Formula & Functional & Remark & Segregation energy ΔE$_{seg}$ referenced to a like site 5.7 Å beneath the surface (negative values favour this site) [eV] \\
\hline
Cu in place of one Al atom in the top plane of the Al-terminated NiAl(100) surface & r²SCAN+rVV10 on rescaled rev-vdW-DF2 geometries & the same calculation in rev-vdW-DF2 missed its lab check on pure metals & -0.91 \\